DFT results

La4Ga2O in I4/mmm
functional: HSE
calculated E$_g$: 0.0 eV